Computed values

Within HISS, a C-on-O substitution in hexagonal La2O3 (total magnetic moment 2 μB for q = +2 and 1 μB for q = +1) (remark: one charge is never the lowest (negative U); such barriers missed their lab check, and real ones can be far lower) is found to have a classical capture barrier from the configuration-coordinate curves (electron capture at charge +2) of 0.35 eV and a Marcus capture barrier (electron capture at charge +2) of 0.32 eV.
A Fe-on-Hf substitution in ordered Hf0.5Zr0.5O2 [Pc, no. 7] (total magnetic moment 5 μB for q = +1 and 6 μB for q = 0) was studied in r2SCAN meta-GGA (remark: the same atoms are lower as another defect; the spin is unsure; a lower electronic state was found; the host also self-traps holes; from an extrapolated curve; such barriers missed their lab check, and real ones can be far lower), where its classical capture barrier from the configuration-coordinate curves (hole capture at charge 0) equals 0.05 eV and its Marcus capture barrier (hole capture at charge 0) equals 0.07 eV.
An Os-on-In substitution in ZB InP (total magnetic moment 0 μB for q = +1 and 1 μB for q = 0) was studied in DD-r2SCAN (remark: from an extrapolated curve; such barriers missed their lab check, and real ones can be far lower), where its classical capture barrier from the configuration-coordinate curves (electron capture at charge +1) equals 0.12 eV.
A H–Mg defect pair (H_i–Mg_Al) in w-AlN (total magnetic moment 1 μB for q = +1 and 0 μB for q = 0) was studied in HISS (remark: such barriers missed their lab check, and real ones can be far lower), where its classical capture barrier from the configuration-coordinate curves (hole capture at charge 0) equals 0.04 eV and its Marcus capture barrier (hole capture at charge 0) equals 0.05 eV.
Within HSE06 hybrid DFT, a C-on-O substitution in rock-salt MgO (total magnetic moment 2 μB for q = 0 and 1 μB for q = -1) (remark: the carrier changes its orbital on the way; from an extrapolated curve; such barriers missed their lab check, and real ones can be far lower) is found to have a classical capture barrier from the configuration-coordinate curves (electron capture at charge 0) of 0.53 eV and a classical capture barrier from the configuration-coordinate curves (hole capture at charge -1) of 1.41 eV.
An Al-on-Si substitution in ZrSiO4 [I41/amd, no. 141] (total magnetic moment 1 μB for q = 0 and 0 μB for q = -1) was studied in r2SCAN meta-GGA (remark: the same atoms are lower as another defect; from an extrapolated curve; such barriers missed their lab check, and real ones can be far lower), where its classical capture barrier from the configuration-coordinate curves (hole capture at charge -1) equals 0.04 eV and its Marcus capture barrier (hole capture at charge -1) equals 0.05 eV.
Within HISS, a Sb-on-Ga substitution in β-Ga2O3 [C2/m, no. 12] (6-coordinate Ga site, mean Ga–O bond length 2.00 Å, spin-only moments 1 μB (charge +1) and 0 μB (charge 0)) (remark: one charge is never the lowest (negative U); from an extrapolated curve; such barriers missed their lab check, and real ones can be far lower) is found to have a classical capture barrier from the configuration-coordinate curves (electron capture at charge +1) of 0.00 eV.
Within HISS, a H–N defect pair (H_i–N_O) in bixbyite In2O3 [Ia-3, no. 206] (overall spin moment 1 μB when the defect charge is +1, 0 μB when it is 0, metastable arrangement when it is 0) (remark: one charge is never the lowest (negative U); such barriers missed their lab check, and real ones can be far lower) is found to have a classical capture barrier from the configuration-coordinate curves (electron capture at charge +1) of 0.00 eV and a Marcus capture barrier (electron capture at charge +1) of 0.00 eV.
A vacancy–Mg defect pair (V_O–Mg_Hf) in baddeleyite-type HfO2 (oxygen site having 4 hafnium neighbours, mean distance 2.20 Å, excess of spin-up over spin-down worth 1 μB at charge -1 and 0 μB at charge -2, charge -1 relaxed to a metastable form) was studied in r2SCAN meta-GGA (remark: the host also self-traps holes; such barriers missed their lab check, and real ones can be far lower), where its classical capture barrier from the configuration-coordinate curves (hole capture at charge -2) equals 2.00 eV and its Marcus capture barrier (hole capture at charge -2) equals 1.85 eV.
Within HSE06 hybrid DFT, the C self-interstitial in cubic diamond (C) (overall spin moment 1 μB when the defect charge is -1, 0 μB when it is -2, metastable arrangement when it is -1) (remark: such barriers missed their lab check, and real ones can be far lower) is found to have a classical capture barrier from the configuration-coordinate curves (electron capture at charge -1) of 0.29 eV and a Marcus capture barrier (electron capture at charge -1) of 0.28 eV.
Within DD-r2SCAN, a H–P defect pair (H_i–P_Si) in low quartz (SiO2) (overall spin moment 1 μB when the defect charge is +1, 0 μB when it is 0, metastable arrangement when it is +1) (remark: one charge is never the lowest (negative U); one vibration describes it poorly; from an extrapolated curve; such barriers missed their lab check, and real ones can be far lower) is found to have a classical capture barrier from the configuration-coordinate curves (hole capture at charge 0) of 0.35 eV.
Within HSE06 hybrid DFT, a Sn–Mn defect pair (Sn_Ga–Mn_Ga) in wurtzite GaN (total magnetic moment 4 μB for q = +1 and 5 μB for q = 0) (remark: from an extrapolated curve; such barriers missed their lab check, and real ones can be far lower) is found to have a classical capture barrier from the configuration-coordinate curves (hole capture at charge 0) of 0.15 eV.
A Bi–As defect pair (Bi_Ge–As_Ge) in Ge-I (total magnetic moment 1 μB for q = +1 and 0 μB for q = 0) was studied in r2SCAN meta-GGA (remark: one charge is never the lowest (negative U); it has rearranged away from the named sites; one vibration describes it poorly; such barriers missed their lab check, and real ones can be far lower), where its classical capture barrier from the configuration-coordinate curves (hole capture at charge 0) equals 0.17 eV.
A Fe-on-Zn substitution in sphalerite ZnTe (total magnetic moment 4 μB for q = 0 and 3 μB for q = -1) was studied in r2SCAN meta-GGA (remark: such barriers missed their lab check, and real ones can be far lower), where its classical capture barrier from the configuration-coordinate curves (electron capture at charge 0) equals 0.28 eV and its Marcus capture barrier (electron capture at charge 0) equals 0.27 eV.
A Mg-on-Zr substitution in baddeleyite (ZrO2) (total magnetic moment 1 μB for q = -1 and 0 μB for q = -2) was studied in HISS (remark: one charge is never the lowest (negative U); such barriers missed their lab check, and real ones can be far lower), where its classical capture barrier from the configuration-coordinate curves (electron capture at charge -1) equals 1.64 eV and its Marcus capture barrier (electron capture at charge -1) equals 1.42 eV.
Mg on Si's site next to P on C's site in 4H-SiC [P63mc] (on the quasi-cubic site of C and the quasi-cubic site of Si, net spin 2 μB at charge +1 and 1 μB at charge 0) was studied in HISS (remark: the spin is unsure; from an extrapolated curve; such barriers missed their lab check, and real ones can be far lower), where its classical capture barrier from the configuration-coordinate curves (hole capture at charge 0) equals 0.04 eV.